{"compound": "Q³ α-cristobalite SiO2(101) surface (4.9 SiOH nm⁻²)", "system": "band of the bend of OH bonded to Si (the 3rd highest in wavenumber of 3 such; 3 modes per cell) at the reacting site before the step Hf-O-H* + ZrCl4 → Hf-O-ZrCl3* + HCl (earlier: HfCl4 binds at O-H and loses Cl as HCl, then H2O replaces the grafted group's Cl with OH, releasing HCl (three times)), cell area 1.6 nm²", "method": "rev-vdW-DF2", "remark": "such values missed their lab check in r2SCAN+rVV10; less sure, as it couples to atoms that were held", "harmonic wavenumber (intensity-weighted mean) [cm-1]": 887}
{"compound": "gaseous 1-C4F8⁺", "system": "doublet, cation of: octafluoro-1-butene", "method": "ωB97X-D3(BJ)", "shortest C-F bond length [Å]": 1.260, "longest C-F bond length [Å]": 1.341, "shortest C-C bond length [Å]": 1.423, "longest C-C bond length [Å]": 1.565}
{"compound": "zinc-blende gallium monophosphide", "system": "In atom occupying a Ga lattice site (In_{Ga}), growth conditions chosen to minimise the dopant's formation energy, chemical potentials of -0.76 eV (In) and -1.05 eV (Ga) referenced to the elements", "method": "r2SCAN with HSE06 band edges", "remark": "not checked against measurements", "formation energy with Fermi level at valence band top (charge 0) [eV]": 0.23, "formation energy with Fermi level in mid gap [eV]": 0.23}
{"compound": "gaseous Mo(MeCp)(NO)", "system": "name: (methylcyclopentadienyl)(nitrosyl)molybdenum", "method": "PBE0-D3(BJ)//ωB97X-D3(BJ)", "remark": "a ground state's spin is unsure", "electronic energy of the singlet relative to the triplet [eV]": 0.18, "electronic energy of the quintet relative to the triplet [eV]": 0.37}
{"compound": "gaseous FeI(CO)", "system": "name: carbonyliodoiron", "method": "ωB97M-V//ωB97X-D3(BJ)", "remark": "spin-contaminated", "change in the anion's energy on relaxing from the neutral's geometry [eV]": -0.21}
{"compound": "gaseous AlMe2(PH3)⁺", "system": "singlet, cation of: dimethyl(phosphine)aluminium", "method": "ωB97X-D3(BJ)", "Al-C distance (center to ligand) [Å]": 1.917, "Al-P distance [Å]": 2.488, "C-Al-C angle [degrees]": 144, "C-Al-P angle [degrees]": 108}
{"compound": "the gas-phase reaction InEt → InH + C2H4", "method": "transition-state theory on ωB97M(2)//PBE0-D3(BJ)", "remark": "not checked against measurements", "log10 of the high-pressure rate constant in s⁻¹ (200 °C)": 0.8, "log10 of the high-pressure rate constant in s⁻¹ (300 °C)": 2.9, "log10 of the high-pressure rate constant in s⁻¹ (400 °C)": 4.4}
{"compound": "SiIOCH(CH2N(CH3)2)(CH3)/Si-terminated NiSi2(111)", "method": "rev-vdW-DF2", "net Bader charge on the adsorbate [e]": -0.18, "work function change on adsorption (one adsorbate per 1.15 nm²) [eV]": -0.74, "highest harmonic wavenumber of the adsorbate [cm-1]": 3047}